DFT results

compound	system	method	calculated bandgap [eV]
α-HAlO2 (010)	4.3 Å thick layer	HSE06@PBE	5.8